[DFT-PBEsol] ZnO with 33.3% cation-site Mg doping in the layered-hexagonal (h-BN-type) phase, layers held planar, +1% biaxial strain relative to the wurtzite phase's (0001) plane, one Zn32Mg16O48 SQS cell (remark: not checked against measurements): lattice constant a = 3.277 Å, lattice constant c = 4.658 Å
[DFT-r2SCAN] Σ59 (7-13)[11-2] symmetric tilt grain boundary in CsCl-type IrAl: shortest Al-Al distance = 2.58 Å, shortest Al-Ir distance = 2.41 Å, shortest Ir-Ir distance = 2.51 Å
[ωB97X-D3(BJ)] reactant complex (RC) for the ligand-exchange reaction SnCl4 + AlI3 → SnCl3I + AlClI2 in the gas phase, spin-zero state: Sn-Cl distance (bond that the reaction breaks) = 2.50 Å, Sn-Cl Mayer bond order (bond that the reaction breaks) = 0.60, Al-I distance (bond that the reaction breaks) = 2.57 Å, Al-I Mayer bond order (bond that the reaction breaks) = 0.76, Sn-I distance (bond that the reaction forms) = 2.87 Å, Sn-I Mayer bond order (bond that the reaction forms) = 0.66
[HSE06-D3(BJ)//r²SCAN+rVV10] amorphous HfO2 with 6.7×10¹⁴ OH/cm², reaction Mo(C6H6)2 → Mo(C6H6)* + C6H6, 1.19 nm² supercell (remark: not checked against measurements; a structure isn't fully relaxed; one patch of a glass that a learned potential made): reaction energy (from the separated reactants to the adsorbed products) = 0.02 eV
[r²SCAN with HSE06 band edges] alpha-Al2O3 [R-3c], interstitial Fe (remark: a lower state may be missing; the carriers may be the host's own; a charge may not be stable; a further charge may be stable): highest stable charge = 4 e
[HSE06 on r²SCAN geometries] an extra Sb atom in hydrogenated amorphous silicon carbonitride (SiCN:H) with 39% H, charge +3, Fermi level at mid-gap, mean over cells' lowest sites (remark: not checked against measurements; the glass is a bond-switching model; the glass settled further in some cells): solution energy (against a free Sb atom) = 4.38 eV
[r²SCAN+rVV10] wurtzite GaN with Mg on 6.25% of the cation sites and compensating vacancies on 2.08% of the N sites, stress-free, one quasi-random Ga45Mg3N47 cell, uniform polarization reversal through the layered hexagonal structure: volume per cation site (at the transition state) = 22.26 Å³, c/a ratio (at the transition state) = 1.387, calculated band gap (at the transition state) = 0.9 eV
[DFT-r2SCAN] diamond cubic Si [Fd-3m], Al on Si's site next to In on Si's site, in its lowest form at each charge (remark: the pair may not be bound): lowest principal value of the elastic dipole (positive if it expands the crystal) (charge -2, Fermi level at the valence band top) = 9.2 eV, middle principal value of the elastic dipole (positive if it expands the crystal) (charge -2, Fermi level at the valence band top) = 10.1 eV, highest principal value of the elastic dipole (positive if it expands the crystal) (charge -2, Fermi level at the valence band top) = 10.1 eV
[LAK on r²SCAN geometries] a-InGaZnO4 model prepared by cooling at 270 K/ps, Ga atom (neighbours O at 1.91, 1.93, 2.05, 2.10 and 2.12 Å; H at 1.76 Å; nearest metal Ga at 2.99 Å; 1.76 Å from the defect) at an O vacancy holding one H (charge -1; as H on metal; the missing O was bonded to 2 In and 1 Ga; nearest metals Zn at 1.5 Å, In at 1.9 Å, Zn at 2.1 Å, Zn at 2.6 Å and Ga at 3.0 Å) (remark: such values missed their lab check; a learned potential made the glass; metals trap two of the electrons, and in HSE06 such forms are almost never as stable as charge +1; includes a lasting rearrangement of the glass): quadrupole coupling C_Q of ⁷¹Ga = 17.4 MHz, field-gradient asymmetry η = 0.53
[LAK + Boltzmann transport with a constant mean free path] IrSb [P6_3/mmc], structure optimized with r2SCAN (remark: the same calculation in r2SCAN missed its lab check; the lattice has imaginary phonons at 295 K in one or more functionals): apparent carrier density from the size of the mean Hall coefficient at 295 K = 31.7 ×10²² cm⁻³, Hall mobility at 295 K per nm of mean free path = 0.196 cm²/(V s)
[r²SCAN+rVV10] a Ge dangling bond (backed by two Si and one Ge) near the interface of SiO2 on relaxed Si0.5Ge0.5(001), 0.5 Å into the Si0.5Ge0.5 from interface 2, total charge 0, reaction: Ge• + H2 → Ge-H + H (remark: one path at one site in one model; the released atom ends up bonded, not free; more than one step, with one saddle converged; the same calculation in HSE06 missed its lab check): forward barrier = 1.47 eV
[r²SCAN+rVV10//rev-vdW-DF2] Mo(NH3)F5* dissociation to MoF5* + NH3* on β-Mo2N(001) (Mo/N termination) (remark: the same calculation in rev-vdW-DF2 missed its lab check; may include the slab's own magnetism; the top lies below the separated reactants or products): activation barrier from the adsorbed reactant = -0.26 eV